tetragonal In10Pb3Te3 (I4/mmm, tetragonal) was studied in r2SCAN+rVV10, where its computed bandgap equals 0.0 eV.